DFT results

## ZrNi<sub>2</sub>Si<sub>2</sub> [I4/mmm], Ag<sub>Ni</sub> center, 1 in 10
mBEEF results
electronic DOS in a window of about ±0.4 eV centered on the Fermi energy: 0.522 states/eV per atom

## Ta<sub>3</sub>Mo<sub>2</sub>Rh [P4/mmm], Cr<sub>Mo</sub> center, 1 in 8
r2SCAN meta-GGA results
electronic DOS in a window of about ±0.4 eV centered on the Fermi energy: 0.613 states/eV per atom

## ordered Ga<sub>0.7</sub>Al<sub>0.3</sub> [P-1], Vac<sub>Ga</sub><sup>0</sup> center (site 3 of 4), 30-atom cell
vdW-DF2 results
remark: doubtful
electronic DOS in a window of about ±0.4 eV centered on the Fermi energy: 0.354 states/eV per atom

## famatinite Cu<sub>3</sub>SbS<sub>4</sub> [I-42m], Hg<sub>Cu</sub> center (site 1 of 2), 1 in 12
r2SCAN meta-GGA results
electronic DOS in a window of about ±0.4 eV centered on the Fermi energy: 0.272 states/eV per atom

## Ti3Ir2NiAl3 [P-62m], Sn substituting for Al, 1 in 9
r2SCAN meta-GGA results
electronic DOS in a window of about ±0.4 eV centered on the Fermi energy: 0.364 states/eV per atom

## AlB2-type MoB<sub>2</sub>, Zr<sub>Mo</sub> center, 1 in 18
r2SCAN+D3(BJ)+SOC results
electronic DOS in a window of about ±0.4 eV centered on the Fermi energy: 0.455 states/eV per atom

## YB<sub>4</sub> [P4/mbm], Lu<sub>Y</sub> center, 1 in 8
r2SCAN meta-GGA results
electronic DOS in a window of about ±0.4 eV centered on the Fermi energy: 0.110 states/eV per atom

## ScRu2RhGa4 [R-3m], In substituting for Ga (next to 6 Ga, 1 Rh, 4 Ru and 3 Sc), 1 in 16
rev-vdW-DF2 results
electronic DOS in a window of about ±0.4 eV centered on the Fermi energy: 0.402 states/eV per atom

## Ba6PtAu2P [R3], neutral Au vacancy (site 2 of 2), 40-atom cell
DFT (PBEsol) results
electronic DOS in a window of about ±0.4 eV centered on the Fermi energy: 0.782 states/eV per atom

## SnGe<sub>3</sub>Si<sub>10</sub> [R3m], P<sub>Si</sub> center (site 7 of 10), 1 in 30
DFT (PBEsol) results
electronic DOS in a window of about ±0.4 eV centered on the Fermi energy: 0.160 states/eV per atom

## ZrFe2Al [Immm]
r2SCAN meta-GGA results
remark: doubtful: the cells may be in different spin or electronic states, so their differences needn't come from the stated change
electronic DOS in a window of about ±0.4 eV centered on the Fermi energy: 0.978 states/eV per atom
spin polarisation of the electronic states near the Fermi level: -48.78 %
highest spin magnetic moment among all atomic sites: 2.736 μ_B

## Ag<sub>2</sub>GaS<sub>3</sub> [Cc], Se<sub>S</sub> center (site 3 of 3), 1 in 24
r2SCAN+D4 results
electronic DOS in a window of about ±0.4 eV centered on the Fermi energy: 0.507 states/eV per atom

## C2 In1 Si1 Ti4 [No. 187]
DFT (PBEsol) results
electronic DOS in a window of about ±0.4 eV centered on the Fermi energy: 0.388 states/eV per atom

## BaRu<sub>2</sub>Ge<sub>2</sub> [Fddd]
HISS results
electronic DOS in a window of about ±0.4 eV centered on the Fermi energy: 0.171 states/eV per atom

## NiAuSn4 [P4/mmm], neutral Sn-on-Au antisite, 24-atom cell
vdW-DF-C09 results
electronic DOS in a window of about ±0.4 eV centered on the Fermi energy: 0.484 states/eV per atom

## Ta<sub>2</sub>Pd<sub>9</sub>Ni [P4/mmm]
DFT (PBEsol) results
electronic DOS in a window of about ±0.4 eV centered on the Fermi energy: 0.677 states/eV per atom
spin polarisation of the electronic states near the Fermi level: -27.60 %
highest spin magnetic moment among all atomic sites: 0.481 μ_B

## Cu<sub>2</sub>SnTe<sub>3</sub> [Cm]
HSE06 hybrid DFT results
electronic DOS in a window of about ±0.4 eV centered on the Fermi energy: 0.044 states/eV per atom

## Nb<sub>2</sub>RuPd<sub>5</sub> [Pbam], Vac<sub>Pd</sub><sup>0</sup> center (site 2 of 3), 32-atom cell
DFT (PBEsol) results
electronic DOS in a window of about ±0.4 eV centered on the Fermi energy: 0.629 states/eV per atom

## HfTa3N6 [P21/m], C substituting for N (site 6 of 6), 1 in 24
HSE06 hybrid DFT results
electronic DOS in a window of about ±0.4 eV centered on the Fermi energy: 0.100 states/eV per atom

## HfTiZnGa [I-4m2]
DFT (PBEsol) results
electronic DOS in a window of about ±0.4 eV centered on the Fermi energy: 0.771 states/eV per atom

## Sr2Ni4SnSb3 [P-4m2], neutral Sn-on-Ni antisite (site 1 of 3), 30-atom cell
DFT (PBEsol) results
electronic DOS in a window of about ±0.4 eV centered on the Fermi energy: 0.508 states/eV per atom

## Ag<sub>15</sub>In<sub>4</sub>Sn [P4/mmm], Vac<sub>In</sub><sup>0</sup> center (site 1 of 2), 40-atom cell
DFT-LDA results
electronic DOS in a window of about ±0.4 eV centered on the Fermi energy: 0.303 states/eV per atom

## SnGe<sub>5</sub> [P-3m1], Sn<sub>i</sub><sup>0</sup> center, 36-atom cell
DFT-LDA results
remark: doubtful: the cell, or its vacuum, may be too small for this result
electronic DOS in a window of about ±0.4 eV centered on the Fermi energy: 0.203 states/eV per atom

## FeNiAs [P31m]
r2SCAN meta-GGA results
remark: not the ground state
electronic DOS in a window of about ±0.4 eV centered on the Fermi energy: 0.604 states/eV per atom
spin polarisation of the electronic states near the Fermi level: -27.21 %
highest spin magnetic moment among all atomic sites: 2.880 μ_B

## Nb5Ru6Pd [Immm]
HSEsol results
electronic DOS in a window of about ±0.4 eV centered on the Fermi energy: 0.475 states/eV per atom

## Ba<sub>3</sub>CaIr<sub>2</sub>O<sub>9</sub> [P-3m1], N<sub>O</sub> center (next to 2 Ir), 11.1% N
optB88-vdW results
electronic DOS in a window of about ±0.4 eV centered on the Fermi energy: 0.291 states/eV per atom
total spin magnetic moment of the cell: 0.000 μ_B
highest spin magnetic moment among all atomic sites: 0.000 μ_B

## orthorhombic Ru2Cl5I [Amm2], neutral chlorine vacancy defect (site 2 of 3), calculated in a cell of 32 atoms
rVV10 results
electronic DOS in a window of about ±0.4 eV centered on the Fermi energy: 0.791 states/eV per atom

## MgRuNiGa [F-43m], Mg<sub>Ga</sub><sup>0</sup> center, 32-atom cell
vdW-DF-cx results
electronic DOS in a window of about ±0.4 eV centered on the Fermi energy: 0.514 states/eV per atom

## Hf<sub>3</sub>Ta<sub>2</sub>NbC<sub>6</sub> [P-1], C<sub>i</sub><sup>0</sup> center, 24-atom cell
r2SCAN+rVV10 results
electronic DOS in a window of about ±0.4 eV centered on the Fermi energy: 0.230 states/eV per atom

## La<sub>2</sub>NiAg [P2<sub>1</sub>/m], Vac<sub>Ag</sub><sup>0</sup> center, 32-atom cell
r2SCAN+SOC results
electronic DOS in a window of about ±0.4 eV centered on the Fermi energy: 0.859 states/eV per atom

## TaMoS3Se [P-3m1]
rev-vdW-DF2 results
electronic DOS in a window of about ±0.4 eV centered on the Fermi energy: 0.331 states/eV per atom

## Mn<sub>6</sub>FeCo [P4/mmm]
DFT (PBEsol) results
remark: doubtful
electronic DOS in a window of about ±0.4 eV centered on the Fermi energy: 1.203 states/eV per atom
spin polarisation of the electronic states near the Fermi level: 9.11 %
highest spin magnetic moment among all atomic sites: 1.634 μ_B